crystal, case, method, remark, ε(+2/+1) − E_VBM (orthorhombic HfO2) [eV]
O-vacancy defect near the HfO2(100) (orthorhombic)/SiO2 (amorphous) interface, "at a depth of 3.0 Å inside the orthorhombic HfO2, measured from interface 2, with 4 Hf nearest neighbours", r2SCAN, one site in one model; a metastable level in HSE06; the defect moves or rebonds away from this site; a nearby site is lower; a lower state of another sort isn't counted; the same calculation in HSE06 missed its lab check, 3.14